First-principles data

Crystal  Space group  System  Functional  Remark  Result  experiment
trigonal AlGa2As3  P3m1, #156  (11-20) slab, 8.1 Å thick film  PBE  -  ionization energy 5.1 eV  -
Ga4Se3S  P3m1  I substituting for Se (site 2 of 3), 1 in 12  PBE+D3  doubtful: it includes the strain energy of another functional's geometry  substitution energy 1.0 eV  -
rhombohedral IrRu  R-3m, #166  -  PBE  -  density of states within about 0.2 eV of the Fermi level 0.942 states/eV per atom; mean Fermi velocity 6.835 10⁵ m/s  -
ScF3  Pm-3m  -  PBEsol  -  static permittivity 8  -
chalcostibite copper antimony disulphide  -  (100) slab, 6.0 Å thick film  PBEsol  -  electron affinity 4.8 eV  CuSbS2 (Pnma): electron affinity 3.43 eV (XPS)
tetragonal Co2YGe2  I4/mmm, #139  (100) slab, 7.8 Å thick film  PBEsol  -  mean distance to the nearest neighbour 2.407 Å; distance between the film's outermost nuclei 6.278 Å; shortest distance between two atoms 2.257 Å  -
CoNiAl  P3m1  (11-20) surface, 5.2 Å film  PBE  -  density of states within about 0.2 eV of the Fermi level 1.131 states/eV per atom; spin polarisation near the Fermi level -59.09 %; largest spin moment on one atom 1.613 μB  -
Cr3Si-type Nb3Si  -  neutral Nb vacancy (VNb), cell size N_atoms = 32  PBE  doubtful  density of states within about 0.4 eV of the Fermi level 0.929 states/eV per atom  -
PbSiCTe  R3m  sheet, 1 layer  HSE06@PBE  -  computed smallest direct gap 1.356 eV  -
orthorhombic PdSr2O3  Immm, #71  (010) slab, 7.9 Å thick film  LDA  -  electron affinity 3.6 eV  -
orthorhombic NbTiS4  Cmmm, #65  S-site N (NS) (next to 2 Nb and 1 Ti), sublattice concentration 1/16  PBEsol  -  lattice constant a 8.262 Å; lattice constant b 8.341 Å; lattice constant c 3.317 Å; mean distance from the doped site to its 3 nearest neighbours 1.991 Å; change in volume per atom -1.668 %  -
hexagonal Pd2Ge  -  -  RPBE  -  density of states within about 0.4 eV of the Fermi level 0.237 states/eV per atom  -